Calculated properties

Q: What does rev-vdW-DF2//r²SCAN+rVV10 give for the etch step *Ni + *Br → NiBr(g) (the Ni is an adatom, and takes Br from the terrace) on Ni(111) with a terrace Br coverage of 1.2 nm⁻² (0.83 nm² cell) (remark: not checked against measurements; its electronic state is in doubt; the open-shell product is less sure)?
A: The overall barrier (largest rise from any state to a later one, desorption included) is 3.51 eV.

Task: estimate the RPBE on rescaled rev-vdW-DF2 geometries result for outward diffusion of C at the TiN(100) surface (1.4 C atoms/nm², from its most stable site up to 2.15 Å deep to that on the surface) (remark: not checked against measurements; a host atom moved far off its site).
Answer: overall barrier (without zero-point energy) 0.91 eV

Task: estimate the BEEF-vdW on rescaled rev-vdW-DF2 geometries result for nitrogen in-diffusion at Mo(111) (the most weakly bound atom of an adsorbed layer of 5.8 N atoms/nm² (3 per cell), with the others left on the surface, from its most stable site on the surface to that up to 2.15 Å deep) (remark: not checked against measurements).
Answer: overall barrier (without zero-point energy) 2.66 eV

Q: What does RPBE//r²SCAN+rVV10 give for the etch step *NH2 + *NH → *N + NH3(g) (NH3 forming from NH2 and a neighbouring NH; once the site has reacted with 3 HF) on ZrN(100) at zero adsorbate coverage (1.36 nm² cell) (remark: not checked against measurements; a better way to the gas may need less; a higher saddle may lie on the way; its electronic state is in doubt; the initial surface may have a lower form; the saddle covers only a later part of the step)?
A: The overall barrier (largest rise from any state to a later one, desorption included) is 0.95 eV.

Task: estimate the HSE06-D3(BJ)//r²SCAN+rVV10 result for the reaction SiH3(g) + H* → SiH4(g) (abstraction by a radical) at a surface Ge atom on Ge(001)-(2×1):H (2.56 nm² cell) (remark: r2SCAN+rVV10 missed its lab check on barriers; no saddle was found).
Answer: overall barrier (largest rise from any state to a later one, desorption included) 0.34 eV

Q: What does RPBE on rescaled rev-vdW-DF2 geometries give for P migration toward the interior of IrAl at its Al/Ir-terminated (110) facet (2.0 P atoms/nm², from its most stable site on the surface to that 2.15 to 4.3 Å deep) (remark: not checked against measurements; a whole plane shifted sideways, so it may depend on the slab's size; a lower route may have been missed; the saddle leads to a state with a displaced host atom)?
A: The overall barrier (without zero-point energy) is 5.90 eV.

Q: What does BEEF-vdW on rescaled rev-vdW-DF2 geometries give for oxygen in-diffusion at Ru(0001) (the most weakly bound atom of an adsorbed layer of 15.7 O atoms/nm² (9 per cell), with the others left on the surface, from its most stable site up to 2.15 Å deep to that 2.15 to 4.3 Å deep) (remark: not checked against measurements)?
A: The overall barrier (without zero-point energy) is 1.55 eV.

Task: estimate the HSE06-D3(BJ)//r²SCAN+rVV10 result for the etch step (*O)2(*S)SiF + HF(g) + NH3(g) → (*O)(*S)SiF2 + *OH + NH3(g) (HF breaking the Si-O back bond, with NH3 as the proton's relay; S in place of one of the site's O neighbours) on hydroxylated (101) surface of α-cristobalite SiO2 with 4.9 single silanol groups nm⁻² (1.63 nm² cell) (remark: r2SCAN+rVV10 missed its lab check on barriers; a better way to the gas may need less; a higher saddle may lie on the way; the saddle covers only a later part of the step).
Answer: overall barrier (largest rise from any state to a later one, desorption included) 1.78 eV

Task: estimate the HSE06-D3(BJ)//r²SCAN+rVV10 with a CCSD(T) cluster correction result for the etch step (*N)2(*NH)Sn(NH2) + HF(g) + H2O(g) → (*N)2(*NH)SnF + H2O(g) + NH3(g) (HF replacing NH2, with H2O as the proton's relay; Sn in place of the reacting Si atom) on β-Si3N4(0001) with 6.0 NH2 and 6.0 NH per nm² (1.50 nm² cell) (remark: r2SCAN+rVV10 missed its lab check on barriers).
Answer: overall barrier (largest rise from any state to a later one, desorption included) 0.88 eV

Task: estimate the BEEF-vdW on rescaled rev-vdW-DF2 geometries result for diffusion of subsurface H toward the Si/Ti-terminated Ti5Si3(0001) surface (the most weakly bound atom of an adsorbed layer of 10.4 H atoms/nm² (5 per cell), with the others left on the surface, from its most stable site 2.15 to 4.3 Å deep to that up to 2.15 Å deep) (remark: not checked against measurements).
Answer: overall barrier (without zero-point energy) 0.35 eV

Q: What does RPBE on rescaled rev-vdW-DF2 geometries give for inward diffusion of P at the Sc-terminated ScSi(010) surface (axes c < a < b, 1.7 P atoms/nm², from its most stable site on the surface to that 2.15 to 4.3 Å deep) (remark: not checked against measurements; run without spin, though it may be magnetic; the saddle leads to a state with a displaced host atom)?
A: The overall barrier (without zero-point energy) is 3.73 eV.

Task: estimate the r²SCAN+rVV10 result for the reaction O-H* + O-HfCl3* → (O)2HfCl2* + HCl (later ligand exchange; following O-H* + HfCl4 → O-HfCl3* + HCl; the grafted Hf is bonded to one O and two OH of the surface) on hydroxylated α-Al2O3(0001), with 15.3 bridging OH per nm² (1.37 nm² cell) (remark: this method missed its lab check on barriers; a lower path may exist; the path ends above the lowest product, and the step's own rise may be far lower).
Answer: overall barrier (largest rise from any state to a later one, desorption included) 2.18 eV

Q: What does BEEF-vdW on rescaled rev-vdW-DF2 geometries give for outward diffusion of N at the Si/Ti-terminated C54-TiSi2(131) surface (axes a < b < c, 1.4 N atoms/nm², from its most stable site up to 2.15 Å deep to that on the surface) (remark: not checked against measurements)?
A: The overall barrier (without zero-point energy) is 0.00 eV.

Task: estimate the r²SCAN+rVV10 result for the ligand transfer F* + BCl3 → Cl* + BFCl2, which hands Cl to the added Zr atom (originally bonded to 6 F) on β-ZrF4(100) with one extra ZrF4 unit (1.54 nm² cell) (remark: this method missed its lab check on barriers; a more strongly bound state lies off this path).
Answer: overall barrier (largest rise from any state to a later one, desorption included) 0.34 eV

Task: estimate the rev-vdW-DF2//r²SCAN+rVV10 result for the etch step *PdBr + *Br → PdBr2(g) (the Pd is an adatom, and takes Br from the terrace) on Pd(111) with a terrace Br coverage of 1.0 nm⁻² (1.05 nm² cell) (remark: not checked against measurements; a higher saddle may lie on the way; another form of the site takes a further ligand with no barrier; its electronic state is in doubt; the open-shell product is less sure; the saddle may be that of another motion).
Answer: overall barrier (largest rise from any state to a later one, desorption included) 3.89 eV

Q: What does HSE06-D3(BJ)//r²SCAN+rVV10 give for the etch step (*C)3Si• + IF5(g) → (*C)3SiF + IF4(g) (the dangling bond taking F from IF5) on 4H-SiC(0001), with one H on each top Si atom (0.98 nm² cell) (remark: this method missed its lab check on barriers; no saddle was found; on the hexagonally stacked one of this polytype's two terraces; semilocal DFT tends to lower or remove radicals' barriers)?
A: The overall barrier (largest rise from any state to a later one, desorption included) is 0.38 eV.

Task: estimate the rev-vdW-DF2 result for outward O diffusion at Ti(0001) (1.9 O atoms/nm², from its most stable site 2.15 to 4.3 Å deep to that up to 2.15 Å deep) (remark: this method missed its lab check; magnetic, but relaxed without spin; a lower route may have been missed).
Answer: overall barrier (without zero-point energy) 2.14 eV, zero-point correction to the barrier -0.03 eV and rate prefactor (300 °C) 8.2e+12 s⁻¹

Task: estimate the RPBE//r²SCAN+rVV10 result for the reaction O-H* + SiH2(NEt2)2 → O-SiH2(NEt2)* + HNEt2 (first ligand exchange) on hydroxylated m-HfO2(001) surface with 7.6 nm⁻² of bridging OH (1.06 nm² cell) (remark: r2SCAN+rVV10 missed its lab check on barriers).
Answer: overall barrier (largest rise from any state to a later one, desorption included) 0.95 eV

Q: What does RPBE on rescaled rev-vdW-DF2 geometries give for B in-diffusion at Al-terminated NiAl(100) (1.5 B atoms/nm², from its most stable site up to 2.15 Å deep to that 2.15 to 4.3 Å deep) (remark: not checked against measurements; a host atom moved far off its site; metastable, as a structure with a displaced host atom lies lower; run without spin, though it may be magnetic; a lower route may have been missed)?
A: The overall barrier (without zero-point energy) is 0.84 eV.

Task: estimate the HSE06-D3(BJ)//r²SCAN+rVV10 result for the etch step *NH2 + *NH → *N + NH3(g) (NH3 forming from NH2 and a neighbouring NH; once the site has reacted with 3 HBr) on uncovered GaN (10-10) crystal face (0.99 nm² cell) (remark: not checked against measurements; a better way to the gas may need less; a higher saddle may lie on the way; includes a rearrangement after desorption; the initial surface may have a lower form).
Answer: overall barrier (largest rise from any state to a later one, desorption included) 4.08 eV

Task: estimate the rev-vdW-DF2 result for inward diffusion of S at the Al-terminated γ-TiAl(110) surface (indices of the four-atom cell, 1.5 S atoms/nm², from its most stable site on the surface to that up to 2.15 Å deep) (remark: not checked against measurements; the saddle leads to a state with a displaced host atom).
Answer: overall barrier (without zero-point energy) 2.98 eV, zero-point correction to the barrier 0 eV and rate prefactor (300 °C) 2.7e+12 s⁻¹

Q: What does rev-vdW-DF2//r²SCAN+rVV10 give for the reaction O-H* + TiCl4 → O-TiCl3* + HCl (first ligand exchange) on hydroxylated bixbyite Y2O3(111), with 3.1 bridging OH per nm² (1.94 nm² cell) (remark: r2SCAN+rVV10 missed its lab check on barriers; a lower path may exist; other bonds change too)?
A: The overall barrier (largest rise from any state to a later one, desorption included) is 1.03 eV.

Task: estimate the BEEF-vdW on rescaled rev-vdW-DF2 geometries result for nitrogen in-diffusion at Rh(100) (the most weakly bound atom of an adsorbed layer of 5.2 N atoms/nm² (3 per cell), with the others left on the surface, from its most stable site up to 2.15 Å deep to that 2.15 to 4.3 Å deep) (remark: not checked against measurements).
Answer: overall barrier (without zero-point energy) 1.82 eV

Q: What does RPBE//r²SCAN+rVV10 give for the ligand transfer F* + BCl3 → Cl* + BFCl2, which hands Cl to a top Ga atom (originally bonded to 3 F and 2 O) on F-terminated β-Ga2O3(010) (11.6 F/nm²) (1.37 nm² cell) (remark: r2SCAN+rVV10 missed its lab check on barriers; a higher saddle may lie on the way; a more strongly bound state lies off this path; no saddle was found; the ligand ends on another atom; the surface is metastable, as it has a lower form)?
A: The overall barrier (largest rise from any state to a later one, desorption included) is 0.00 eV.